Calculated properties

Calculations on one impact of a neutral 25 eV Ar atom on Si(111)-H (one H per top Si atom) with Cl substituted for H at 5.2 nm⁻² (normal impact, in-plane distance from the aim point 1.16 Å for Cl (height 2.0 Å) and 1.16 Å for Si (depth 0.1 Å), sample at 0 K, depths referenced to the topmost host atom, negative outward) with r2SCAN molecular dynamics (remark: one trajectory, not a mean) yield a distance from the impinging particle to its closest neighbor after 34.8 fs of simulation time of 2.35 Å, a distance from the impinging particle to its closest neighbor after 43.3 fs of simulation time of 2.36 Å, a distance from the impinging particle to its closest neighbor after 79.4 fs of simulation time of 2.25 Å, a distance from the impinging particle to its closest neighbor after 141 fs of simulation time of 2.68 Å, a distance from the impinging particle to its closest neighbor after 231.5 fs of simulation time of 2.94 Å and a distance from the impinging particle to its closest neighbor after 293.9 fs of simulation time of 4.07 Å.